crystal; space group; system; functional; remark; result
ordered Cd0.5Zn0.5S; Pmc21, orthorhombic; -; Stillinger-Weber (force field); -; "Voigt–Reuss–Hill shear modulus 32.34 GPa; VRH Young's modulus 84.17 GPa; Poisson's ratio νH in the Hill approximation 0.301; polycrystalline longitudinal sound velocity 5.011 km s⁻¹; shear sound speed (polycrystalline) 2.673 km s⁻¹; θD from elastic constants 316.4 K"
TiPtNi2Si4; Pm, monoclinic; under 5 GPa pressure; LDA; -; "maximum first-shell bond length around platinum 2.971 Å; relative change in volume ΔV/V0 -3.025 %"
SnZnTe2; P-4m2, tetragonal; -; GGA-PBEsol; -; formation energy per atom -0.10 eV per atom
Ti3Si3N8; P-6; -; BLYP; -; mh* (harmonic average over directions) 1.809 m0
Ca2AgSn; Amm2; -; GGA-PBEsol; -; average volume per atom 27.2 A^3/atom
Sn3S4Se2; -; sheet, +1% biaxial strain in its plane; GGA-PBEsol; -; mh* (harmonic average over directions) 0.467 m0
CoNiAl2; P4/mmm, tetragonal; -; GGA-PBEsol; -; "density of electronic states g(E) within roughly 0.2 eV on either side of the Fermi level 0.573 states/eV per atom; mean Fermi speed 3.817 10⁵ m/s"
BiRu2AsO6; R3, rhombohedral; -; MACE-MPA-0 (machine-learned potential); doubtful: it relaxed to a cell whose proportions differ from the given one's by over 8%; K0 90 GPa
ordered Ga0.5Al0.5N; P3m1, trigonal; -; PBEsol+D3; -; "Voigt–Reuss–Hill shear modulus 112.7 GPa; VRH Young's modulus 284.6 GPa; elastic tensor component C11 367.5 GPa; elastic tensor component C12 137.6 GPa; elastic tensor component C13 100.5 GPa"
MoNi2Al; Fm-3m, cubic; -; LDA; -; "density of electronic states g(E) within roughly 0.2 eV on either side of the Fermi level 0.829 states/eV per atom; mean Fermi speed 3.264 10⁵ m/s"
Li12Mn4SO11; Amm2; +3% biaxial strain in the (010) plane; GGA-PBEsol; not the ground state; "maximum local spin moment 2.913 Bohr magnetons; elastic strain energy 8.695 meV/atom; mean in-plane stress (negative in compression) 4.247 GPa"
Y3ScCu4; Im-3m, cubic; +0.5% (111) biaxial strain; SevenNet-0 (machine-learned potential); -; "elastic strain energy 0.323 meV/atom; mean in-plane stress (negative in compression) 0.515 GPa"